Calculated properties

- isolated neutral B–Cu diatomic system, lowest electronic state found: scalar-relativistic r2SCAN ε_HOMO(R = 1.4 Å) -4.31 eV, ε_HOMO(R = 1.5 Å) -4.91 eV, ε_HOMO(R = 1.6 Å) -4.96 eV
- an isolated pair of neutral Lu and W atoms, lowest electronic state found: scalar-relativistic r2SCAN ε_HOMO(R = 0.9 Å) -4.54 eV, ε_HOMO(R = 1 Å) -4.07 eV, ε_HOMO(R = 1.1 Å) -3.82 eV, ε_HOMO(R = 1.2 Å) -3.74 eV, ε_HOMO(R = 1.3 Å) -3.79 eV, ε_HOMO(R = 1.4 Å) -3.59 eV
- isolated neutral Cl–Ga diatomic system, lowest electronic state found: scalar-relativistic r2SCAN ε_HOMO(R = 1.1 Å) -4.40 eV, ε_HOMO(R = 1.2 Å) -4.59 eV, ε_HOMO(R = 1.3 Å) -4.79 eV, ε_HOMO(R = 1.4 Å) -5.00 eV, ε_HOMO(R = 1.5 Å) -5.22 eV, ε_HOMO(R = 1.6 Å) -5.46 eV
- isolated neutral Al–Br diatomic system, lowest electronic state found: scalar-relativistic r2SCAN ε_HOMO(R = 0.2 Å) -4.01 eV, ε_HOMO(R = 0.25 Å) -2.92 eV, ε_HOMO(R = 0.3 Å) -3.17 eV, ε_HOMO(R = 0.35 Å) -3.79 eV, ε_HOMO(R = 0.4 Å) -3.04 eV, ε_HOMO(R = 0.45 Å) -2.36 eV
- an isolated pair of neutral N and Xe atoms, lowest electronic state found: scalar-relativistic r2SCAN ε_HOMO(R = 1.8 Å) -4.63 eV, ε_HOMO(R = 2 Å) -4.67 eV, ε_HOMO(R = 2.2 Å) -5.30 eV, ε_HOMO(R = 2.4 Å) -6.18 eV, ε_HOMO(R = 2.6 Å) -6.89 eV, ε_HOMO(R = 2.8 Å) -7.41 eV
- isolated neutral Ar–As diatomic system, lowest electronic state found: scalar-relativistic r2SCAN ε_HOMO(R = 0.2 Å) -2.61 eV, ε_HOMO(R = 0.25 Å) -4.50 eV, ε_HOMO(R = 0.3 Å) -4.30 eV, ε_HOMO(R = 0.35 Å) -5.46 eV, ε_HOMO(R = 0.4 Å) -4.00 eV, ε_HOMO(R = 0.45 Å) -3.07 eV
- an isolated pair of neutral Al and Pb atoms, lowest electronic state found: scalar-relativistic r2SCAN ε_HOMO(R = 1.2 Å) -5.63 eV, ε_HOMO(R = 1.3 Å) -5.47 eV, ε_HOMO(R = 1.4 Å) -5.32 eV, ε_HOMO(R = 1.5 Å) -5.18 eV, ε_HOMO(R = 1.6 Å) -5.03 eV, ε_HOMO(R = 1.8 Å) -4.75 eV
- isolated neutral P–Y diatomic system, lowest electronic state found: scalar-relativistic r2SCAN ε_HOMO(R = 1.8 Å) -3.41 eV, ε_HOMO(R = 2 Å) -3.90 eV, ε_HOMO(R = 2.2 Å) -4.27 eV
- isolated neutral Sc–Ag diatomic system, lowest electronic state found: scalar-relativistic r2SCAN ε_HOMO(R = 1.2 Å) -3.83 eV, ε_HOMO(R = 1.3 Å) -3.35 eV, ε_HOMO(R = 1.4 Å) -3.19 eV, ε_HOMO(R = 1.5 Å) -3.25 eV, ε_HOMO(R = 1.6 Å) -3.27 eV, ε_HOMO(R = 1.8 Å) -3.28 eV
- an isolated pair of neutral As and Nb atoms, lowest electronic state found: scalar-relativistic r2SCAN ε_HOMO(R = 1.3 Å) -3.49 eV, ε_HOMO(R = 1.4 Å) -3.91 eV, ε_HOMO(R = 1.5 Å) -4.18 eV, ε_HOMO(R = 1.6 Å) -4.19 eV, ε_HOMO(R = 1.8 Å) -4.60 eV, ε_HOMO(R = 2 Å) -4.84 eV
- isolated neutral Ag–Sb diatomic system, lowest electronic state found: scalar-relativistic r2SCAN ε_HOMO(R = 0.35 Å) -4.04 eV, ε_HOMO(R = 0.4 Å) -4.85 eV, ε_HOMO(R = 0.45 Å) -5.23 eV, ε_HOMO(R = 0.5 Å) -6.14 eV, ε_HOMO(R = 0.6 Å) -4.58 eV, ε_HOMO(R = 0.7 Å) -4.02 eV
- an isolated pair of neutral Te and Ba atoms, lowest electronic state found: scalar-relativistic r2SCAN ε_HOMO(R = 1.4 Å) -2.04 eV, ε_HOMO(R = 1.5 Å) -2.78 eV, ε_HOMO(R = 1.6 Å) -2.78 eV, ε_HOMO(R = 1.8 Å) -2.97 eV, ε_HOMO(R = 2 Å) -2.66 eV, ε_HOMO(R = 2.2 Å) -3.23 eV
- an isolated pair of neutral Nb and Rh atoms, lowest electronic state found: scalar-relativistic r2SCAN ε_HOMO(R = 1.3 Å) -3.44 eV, ε_HOMO(R = 1.4 Å) -3.34 eV, ε_HOMO(R = 1.5 Å) -3.23 eV, ε_HOMO(R = 1.6 Å) -2.87 eV, ε_HOMO(R = 1.8 Å) -3.21 eV, ε_HOMO(R = 2 Å) -3.50 eV
- isolated neutral Be–Si diatomic system, lowest electronic state found: scalar-relativistic r2SCAN ε_HOMO(R = 0.6 Å) -6.61 eV, ε_HOMO(R = 0.7 Å) -6.65 eV, ε_HOMO(R = 0.8 Å) -6.56 eV, ε_HOMO(R = 0.9 Å) -6.35 eV, ε_HOMO(R = 1 Å) -6.06 eV, ε_HOMO(R = 1.1 Å) -5.75 eV
- isolated neutral H–Co diatomic system, lowest electronic state found: scalar-relativistic r2SCAN ε_HOMO(R = 0.05 Å) -4.14 eV, ε_HOMO(R = 0.07 Å) -4.32 eV, ε_HOMO(R = 0.1 Å) -4.23 eV, ε_HOMO(R = 0.125 Å) -3.91 eV, ε_HOMO(R = 0.15 Å) -3.65 eV, ε_HOMO(R = 0.2 Å) -3.33 eV
- isolated neutral N–Ni diatomic system, lowest electronic state found: scalar-relativistic r2SCAN ε_HOMO(R = 0.125 Å) -6.52 eV, ε_HOMO(R = 0.15 Å) -6.11 eV, ε_HOMO(R = 0.2 Å) -5.51 eV, ε_HOMO(R = 0.25 Å) -5.49 eV, ε_HOMO(R = 0.3 Å) -5.64 eV, ε_HOMO(R = 0.35 Å) -5.79 eV
- an isolated pair of neutral Cu and Hg atoms, lowest electronic state found: scalar-relativistic r2SCAN ε_HOMO(R = 1.4 Å) -3.75 eV, ε_HOMO(R = 1.5 Å) -3.89 eV, ε_HOMO(R = 1.6 Å) -4.02 eV, ε_HOMO(R = 1.8 Å) -4.23 eV, ε_HOMO(R = 2 Å) -4.39 eV, ε_HOMO(R = 2.2 Å) -4.51 eV
- an isolated pair of neutral Li and Zn atoms, lowest electronic state found: scalar-relativistic r2SCAN ε_HOMO(R = 1.3 Å) -3.19 eV, ε_HOMO(R = 1.4 Å) -3.04 eV, ε_HOMO(R = 1.5 Å) -2.91 eV, ε_HOMO(R = 1.6 Å) -2.79 eV, ε_HOMO(R = 1.8 Å) -2.61 eV, ε_HOMO(R = 2 Å) -2.91 eV
- an isolated pair of neutral P and Sr atoms, lowest electronic state found: scalar-relativistic r2SCAN ε_HOMO(R = 0.2 Å) -4.54 eV, ε_HOMO(R = 0.25 Å) -6.06 eV, ε_HOMO(R = 0.3 Å) -5.69 eV, ε_HOMO(R = 0.35 Å) -4.54 eV, ε_HOMO(R = 0.4 Å) -3.73 eV, ε_HOMO(R = 0.45 Å) -3.03 eV
- isolated neutral Be–Tc diatomic system, lowest electronic state found: scalar-relativistic r2SCAN ε_HOMO(R = 1.4 Å) -5.29 eV, ε_HOMO(R = 1.5 Å) -5.35 eV, ε_HOMO(R = 1.6 Å) -5.14 eV, ε_HOMO(R = 1.8 Å) -4.41 eV, ε_HOMO(R = 2 Å) -3.99 eV
- isolated neutral Rh–Xe diatomic system, lowest electronic state found: scalar-relativistic r2SCAN ε_HOMO(R = 0.35 Å) -3.95 eV, ε_HOMO(R = 0.4 Å) -4.03 eV, ε_HOMO(R = 0.45 Å) -4.22 eV, ε_HOMO(R = 0.5 Å) -4.25 eV, ε_HOMO(R = 0.6 Å) -4.35 eV, ε_HOMO(R = 0.7 Å) -3.02 eV
- an isolated pair of neutral Tc and Te atoms, lowest electronic state found: scalar-relativistic r2SCAN ε_HOMO(R = 0.35 Å) -4.46 eV, ε_HOMO(R = 0.4 Å) -3.81 eV, ε_HOMO(R = 0.45 Å) -3.99 eV, ε_HOMO(R = 0.5 Å) -3.76 eV, ε_HOMO(R = 0.6 Å) -4.03 eV, ε_HOMO(R = 0.7 Å) -1.89 eV
- isolated neutral Co–La diatomic system, lowest electronic state found: scalar-relativistic r2SCAN ε_HOMO(R = 0.7 Å) -2.06 eV, ε_HOMO(R = 0.8 Å) -2.74 eV, ε_HOMO(R = 0.9 Å) -3.13 eV, ε_HOMO(R = 1 Å) -3.34 eV, ε_HOMO(R = 1.1 Å) -3.34 eV, ε_HOMO(R = 1.2 Å) -3.29 eV
- isolated neutral Mn–Bi diatomic system, lowest electronic state found: scalar-relativistic r2SCAN ε_HOMO(R = 0.35 Å) -2.85 eV, ε_HOMO(R = 0.4 Å) -3.33 eV, ε_HOMO(R = 0.45 Å) -3.91 eV, ε_HOMO(R = 0.5 Å) -4.54 eV, ε_HOMO(R = 0.6 Å) -4.34 eV, ε_HOMO(R = 0.7 Å) -3.73 eV